1. GeHfO3 (Pm-3m), at 9 GPa: BLYP calculated E<sub>gap</sub> 1.55 eV
2. TiAg<sub>2</sub>Al (Fm-3m): PBEsol calculated E<sub>gap</sub> 0.00 eV
3. SrLaSn<sub>4</sub> (P2/m): PBEsol atomic volume 30.4 Å³ per atom
4. GaAlAs<sub>2</sub> (R3m): revTPSS conduction-band effective mass 0.07 m_0
5. orthorhombic Ba4AsBr5 (Immm, orthorhombic): HSE06 calculated E<sub>gap</sub> 2.23 eV
6. Ca<sub>6</sub>SO<sub>2</sub>Br<sub>6</sub> (P-31m): r2SCAN+D3(BJ)-ATM (remark: without LO-TO splitting) ω<sub>max</sub>(Γ) 340 cm⁻¹
7. Zr2PdAuGa2 (P3m1), P3m1 order with 25% unlike pairs: MS-PBEl density of states within about 0.4 eV of the Fermi energy 0.511 states/eV per atom
8. krypton (Kr) (Fm-3m), at 4 GPa: r2SCAN+D3(BJ) G<sub>VRH</sub> 10.13 GPa, VRH-averaged elastic modulus E 26.67 GPa, elastic constant C<sub>11</sub> 31.55 GPa, elastic constant C<sub>12</sub> 20.59 GPa, elastic constant C<sub>44</sub> 15.26 GPa
9. Ir<sub>3</sub>Ge<sub>4</sub> (R-3m): r2SCAN density of states within about 0.2 eV of the Fermi energy 0.326 states/eV per atom
10. Ba<sub>2</sub>PbAl (R3m): PET-OMat-S (machine-learned potential) compression modulus 14 GPa
11. Sc<sub>6</sub>MoO<sub>12</sub> (R-3): r2SCAN calculated E<sub>gap</sub> 2.81 eV
12. Mg<sub>6</sub>NiGa<sub>2</sub> (P-62m): SevenNet-l3i5 (machine-learned potential) atomic volume 18.9 Å³ per atom